Computed values

compound, symmetry, case, method, remark, result
InGaSTe, R3m, "atomically thin sheet, 3 layers", r2SCAN+D3(BJ), doubtful, ionization potential 6.2 eV
Ca2Mg3La, P4/mmm, "neutral Ca vacancy, 72-atom cell, from the pure elements", PET-OMat-S (machine-learned potential), -, E_form 1.4 eV